crystal, symmetry, method, result
CoPt₃, "Cmmm, orthorhombic", r²SCAN, bulk modulus B0 254 GPa
Mg4Ti7N12, C2, HSE06, computed minimum direct band gap 1.97 eV